{"formula": "Eu2HF3", "sg": "Pmn21, No. 31", "xc": "DFT-r2SCAN", "largest local moment [Bohr magnetons]": 6.72, "saturation magnetization [T]": 1.85, "energy of the lowest non-ferromagnetic order relative to the ferromagnetic state [meV per magnetic atom]": 3}
{"formula": "Mn3RuN", "sg": "P-4m2", "xc": "DFT-PBE", "largest local moment [Bohr magnetons]": 2.09, "saturation magnetization [T]": 0.00, "unsigned degree of spin polarisation at EF [%]": 0.0, "energy of the lowest non-ferromagnetic order relative to the ferromagnetic state [meV per magnetic atom]": -173}